Simulation summary

r2SCAN predicts that an O atom (neighbours Ga at 1.84 Å (which has 4 O), Zn at 2.01 Å (4 O), Zn at 2.08 Å (4 O), Zn at 2.10 Å (4 O); 2.9 Å from the defect) at interstitial H (charge -1; as H on metal; nearest metals Zn at 1.6 Å, In at 1.9 Å, Zn at 2.9 Å, In at 3.1 Å and Ga at 3.2 Å) in InGaZnO4 (amorphous, quench rate = 270 K/ps) (remark: not checked against measurements; a learned potential made the glass; usually not the lowest form at this charge; without the cell's charged background, about 0.2 eV higher per unit of positive charge; with the core hole its sign may differ) has an O 1s binding energy shift without final-state effects, relative to the O average in the defect-free film of 0.28 eV and an O 1s binding energy shift without final-state effects, relative to the same atom in the absence of the defect of 0.43 eV.